Calculated properties

According to DFT-LDA, orthorhombic CsRbPdIBr5 [#44] (remark: doubtful: it includes the strain energy of another functional's geometry) has a formation energy of -1.26 eV/atom.
According to r2SCAN meta-GGA, β-Na<sub>3</sub>SbS<sub>4</sub> has a formation energy of -0.95 eV/atom.